Q: What does r²SCAN+rVV10 give for CdI2-type S2Si(0001) surface (S-terminated, with Si beneath, from the bulk band edges)?
A: The ionization energy is 6.73 eV.

Task: estimate the hybrid DFT (HSE06) result for Ir3Si7(211) surface in Im-3m, No. 229 (terminated by a half layer of Si, with 2 Si beneath, from the bulk band edges).
Answer: ionization energy 4.78 eV

Task: estimate the hybrid DFT (HSE06) result for the (11-20) surface of Cs3As5O9 in P31m (ending in As over O, from the bulk band edges).
Answer: ionization energy 6.38 eV

Q: What does DFT (r2SCAN) give for GeO4Si(0001) surface in P3121, No. 152 (O-terminated, with Ge beneath, from the bulk band edges)?
A: The ionization energy is 10.39 eV.

Q: What does hybrid DFT (HSE06) give for C4H10N2O10Zn(001) surface in C2/c, No. 15 (terminated by 2 O, with O, N and Zn beneath, from the bulk band edges)?
A: The ionization energy is 8.93 eV.

Q: What does DFT (r2SCAN) give for perovskite LaO3Sc(100) surface (terminated by 2 O, with LaO beneath, from the bulk band edges)?
A: The ionization energy is 6.20 eV.

Q: What does r²SCAN+rVV10 give for S12Sn5Ti3(001) surface in Pm, No. 6 (S-terminated, with Sn beneath, from the bulk band edges)?
A: The ionization energy is 5.45 eV.

Q: What does DFT (r2SCAN) give for the (010) surface of Sc2S3 in C2/m (ending in ScS2 over Sc2S2, from the bulk band edges)?
A: The ionization energy is 5.63 eV.

Q: What does hybrid DFT (HSE06) give for the (211) surface of Zn4P6N12Te in I-43m (ending in half a plane of N over N, from the bulk band edges)?
A: The ionization energy is 7.29 eV.

Q: What does hybrid DFT (HSE06) give for Al2BaO7Sb2(0001) surface in R32, No. 155 (terminated by a half layer of Ba, with 3 O beneath, from the bulk band edges)?
A: The ionization energy is 5.41 eV.

Q: What does hybrid DFT (HSE06) give for the (110) surface of SnGeO4 in Cmmm (ending in O over Sn, from the bulk band edges)?
A: The ionization energy is 9.42 eV.

Task: estimate the hybrid DFT (HSE06) result for the (001) surface of BiInS3 in P21/m (ending in S over Bi, from the bulk band edges).
Answer: ionization energy 6.48 eV

Task: estimate the hybrid DFT (HSE06) result for Br5CoCs3(101) surface in I4/mcm, No. 140 (terminated by a half layer of Br, with Br and Cs beneath, from the bulk band edges).
Answer: ionization energy 7.03 eV

Task: estimate the r²SCAN+rVV10 result for the (100) surface of Cs2MoS4 in Pnma (ending in CsS over CsS2, from the bulk band edges).
Answer: ionization energy 5.30 eV

Q: What does r²SCAN+U give for B6Ba2CoO12(01-15) surface in R-3, No. 148 (O-terminated, with O and O beneath, from the bulk band edges)?
A: The ionization energy is 5.71 eV.

Task: estimate the hybrid DFT (HSE06) result for the (-111) surface of C12H12Br3N2Sb in P-1 (ending in H (out of CH2) over H, half a plane of H, half a plane of H, CH (out of CH2) and C, from the bulk band edges).
Answer: ionization energy 5.79 eV

Q: What does hybrid DFT (HSE06) give for CrF4Sr(101) surface in I4/mcm, No. 140 (F-terminated, with Cr beneath, from the bulk band edges)?
A: The ionization energy is 6.11 eV.

Q: What does r²SCAN+rVV10 give for stannite-type Cu2SiTe4Zn(101) surface (terminated by a half layer of Zn, with Te beneath, from the bulk band edges)?
A: The ionization energy is 4.80 eV.

Q: What does r²SCAN+rVV10 give for the (001) surface of chalcopyrite MgSnAs2 in I-42d (ending in half a plane of As over MgSn, from the bulk band edges)?
A: The ionization energy is 5.37 eV.

Q: What does DFT (r2SCAN) give for the (011) surface of ZnC2O4 in P21/c (ending in O over O and C, from the bulk band edges)?
A: The ionization energy is 7.85 eV.

Task: estimate the hybrid DFT (HSE06) result for As4CdGe2Mg(001) surface in I-4, No. 82 (terminated by a half layer of CdGe, with 2 As beneath, from the bulk band edges).
Answer: ionization energy 5.17 eV

Task: estimate the r²SCAN+rVV10 result for In2P6Sr5(110) surface in Pbam, No. 55 (terminated by a half layer of Sr, with In beneath, from the bulk band edges).
Answer: ionization energy 3.10 eV

Q: What does DFT (r2SCAN) give for the (100) surface of Nb9VO25 in I-4 (ending in half a plane of O over NbO2, from the bulk band edges)?
A: The ionization energy is 7.57 eV.

Task: estimate the hybrid DFT (HSE06) result for BaCuO4(100) surface in P-1, No. 2 (O-terminated, with O and O beneath, from the bulk band edges).
Answer: ionization energy 6.11 eV